Sb3ScSeTe5 (Cm) by PBE+D3(BJ) => mean distance from the Sc site to its 5 nearest neighbours 2.918 Å